Mn2Ir (Cmcm) | r²SCAN | rms displacement of Mn along the a axis at 298 K 0.066 Å | rms vibrational amplitude of Mn in the b direction at 298 K 0.065 Å | rms vibrational amplitude of manganese in the c direction at 298 K 0.070 Å | rms displacement of Ir along the a axis at 298 K 0.062 Å | rms vibrational amplitude of Ir in the b direction at 298 K 0.059 Å | rms vibrational amplitude of iridium in the c direction at 298 K 0.061 Å
ThOSe (P4/nmm), electrons in the conduction band | HSE06 + spin-orbit coupling | (S²σ/τ)_max at T = 300 K 3.1 ×10¹⁰ W/(m K² s) | (S²σ/τ)_max at T = 600 K 8.5 ×10¹⁰ W/(m K² s) | (S²σ/τ)_max at T = 900 K 15 ×10¹⁰ W/(m K² s)